## rhombohedral Ag<sub>2</sub>Zn<sub>3</sub>Al<sub>3</sub> (space group R32)
PET-OMat-S (machine-learned potential) results
C<sub>44</sub>: 36.19 GPa
Poisson's ratio from the Hill-averaged bulk and shear moduli: 0.328
speed of sound (longitudinal, polycrystalline): 4.338 km/s
S-wave velocity of the polycrystalline material: 2.193 km/s
Debye temperature from elastic wave velocities: 288.1 K

## tetragonal MnAgGa<sub>2</sub>Te<sub>4</sub> (space group I-42m)
PET-OMat-S (machine-learned potential) results
C<sub>44</sub>: 20.95 GPa
Poisson's ratio from the Hill-averaged bulk and shear moduli: 0.356
speed of sound (longitudinal, polycrystalline): 3.068 km/s
S-wave velocity of the polycrystalline material: 1.451 km/s
Debye temperature from elastic wave velocities: 153.4 K

## Ba2Ca2SbBiSe (space group I4mm)
PET-MAD-S 1.6 (machine-learned potential) results
C<sub>44</sub>: 12.87 GPa
Poisson's ratio from the Hill-averaged bulk and shear moduli: 0.243
speed of sound (longitudinal, polycrystalline): 3.646 km/s
S-wave velocity of the polycrystalline material: 2.125 km/s
Debye temperature from elastic wave velocities: 208.9 K

## tetragonal Hf<sub>5</sub>Fe<sub>4</sub>Al (space group P4/mmm)
MACE-MPA-0 (machine-learned potential) results
C<sub>44</sub>: 65.32 GPa
Poisson's ratio from the Hill-averaged bulk and shear moduli: 0.299
speed of sound (longitudinal, polycrystalline): 4.247 km/s
S-wave velocity of the polycrystalline material: 2.275 km/s
Debye temperature from elastic wave velocities: 299.4 K

## Ba3Bi2N7 (space group I4/mmm)
MACE-MPA-0 (machine-learned potential) results
C<sub>44</sub>: 13.44 GPa
Poisson's ratio from the Hill-averaged bulk and shear moduli: 0.337
speed of sound (longitudinal, polycrystalline): 3.892 km/s
S-wave velocity of the polycrystalline material: 1.928 km/s
Debye temperature from elastic wave velocities: 242.3 K

## tetragonal Nb<sub>6</sub>MoPd (space group I4/mmm)
MACE-MPA-0 (machine-learned potential) results
C<sub>44</sub>: 38.71 GPa
Poisson's ratio from the Hill-averaged bulk and shear moduli: 0.391
speed of sound (longitudinal, polycrystalline): 5.501 km/s
S-wave velocity of the polycrystalline material: 2.326 km/s
Debye temperature from elastic wave velocities: 302.1 K

## cubic PdAgZnGa (space group F-43m)
HSE06 results
C<sub>44</sub>: 59.30 GPa
Poisson's ratio from the Hill-averaged bulk and shear moduli: 0.385

## tetragonal ScRu<sub>2</sub>P<sub>2</sub> (space group I4/mmm)
PET-MAD-S 1.6 (machine-learned potential) results
C<sub>44</sub>: 85.19 GPa
Poisson's ratio from the Hill-averaged bulk and shear moduli: 0.251
speed of sound (longitudinal, polycrystalline): 6.480 km/s
S-wave velocity of the polycrystalline material: 3.739 km/s
Debye temperature from elastic wave velocities: 505.4 K

## CdCoO2 (space group P4/nmm)
SevenNet-l3i5 (machine-learned potential) results
remark: not the ground state
C<sub>44</sub>: 37.84 GPa
Poisson's ratio from the Hill-averaged bulk and shear moduli: 0.379
speed of sound (longitudinal, polycrystalline): 5.333 km/s
S-wave velocity of the polycrystalline material: 2.352 km/s
Debye temperature from elastic wave velocities: 344.2 K

## YScGa6 (space group P4/mmm)
PET-MAD-S 1.6 (machine-learned potential) results
C<sub>44</sub>: 43.61 GPa
Poisson's ratio from the Hill-averaged bulk and shear moduli: 0.204
speed of sound (longitudinal, polycrystalline): 4.406 km/s
S-wave velocity of the polycrystalline material: 2.686 km/s
Debye temperature from elastic wave velocities: 336.2 K

## tetragonal NiAg<sub>4</sub> (space group I4/mmm)
EAM (force field) results
C<sub>44</sub>: 50.68 GPa
Poisson's ratio from the Hill-averaged bulk and shear moduli: 0.357
speed of sound (longitudinal, polycrystalline): 3.924 km/s
S-wave velocity of the polycrystalline material: 1.852 km/s
Debye temperature from elastic wave velocities: 245.6 K

## Zr3TiC2In2 (space group P3m1)
PET-MAD-S 1.6 (machine-learned potential) results
C<sub>44</sub>: 67.77 GPa
Poisson's ratio from the Hill-averaged bulk and shear moduli: 0.202
speed of sound (longitudinal, polycrystalline): 5.491 km/s
S-wave velocity of the polycrystalline material: 3.356 km/s
Debye temperature from elastic wave velocities: 424.1 K